Calculated properties

RhBO3 (space group R-3c) by r2SCAN -> shear modulus 118 GPa, Young modulus 303 GPa
L12-ordered CoPt3 by r2SCAN -> bulk modulus 243 GPa
RaGa2O4 (space group P63), (11-20) surface by r2SCAN -> γ_surf 1.2 J/m²
BaZnO2 (space group P3121) by Boltzmann equation in r2SCAN -> ratio of coherence conductivity κc to total lattice thermal conductivity κL at room temperature (BTE with the r2SCAN functional) 9.33 %, ratio of largest to smallest principal lattice thermal conductivity at room temperature from the phonon Boltzmann equation at the r²SCAN level 1.15, lowest directional κL at room temperature (r2SCAN, phonon BTE) 2.74 W/(m·K), mean relative phonon linewidth at room temperature (BTE, r2SCAN) 3.16 %, isotropic average of the lattice thermal conductivity at room temperature at the r2SCAN level 2.88 W/(m·K)
rhombohedral Sb8S3 (space group R-3m) by Meep, on r2SCAN+D4 -> extinction ratio of the wire-grid polariser at a wavelength of 193 nm 7.1 dB, wire-grid transmittance T at λ = 193 nm 23 %
Nb2CS MAX phase by r2SCAN -> mass density 6.91 g/cm^3, ΔE vs. competing phases 18 meV/atom, cohesion energy 6.80 eV/atom, density of states at the Fermi energy 0.44 per eV per atom
monoclinic ordered AgInTe0.5S1.5(101) slab (space group C2) by r2SCAN -> γ_surf 0.4 J/m²
Ca4Al6O12Te (space group I-43m) by r2SCAN -> mass density 2.77 g/cm^3, ΔE vs. competing phases -5 meV/atom, cohesion energy 6.09 eV/atom